Calculated properties

Q: What does HSE give for trigonal ordered Cd₀.₃₇₅Zn₀.₆₂₅S in P3m1 (on the lattice of Mg3Zn5S8)?
A: The calculated VBM–CBM gap is 2.60 eV.

Task: estimate the GGA-PBEsol result for monoclinic BaBiBO₄ in C2/m.
Answer: formation energy from the elements -2.26 eV atom⁻¹

Q: What does r²SCAN give for CsClF2 in C2/m?
A: The cell volume per atom is 28.5 A^3/atom.

Q: What does HSEsol give for Mn2BiSe in C2/m?
A: The net spin moment is 2.29 Bohr magnetons per atom.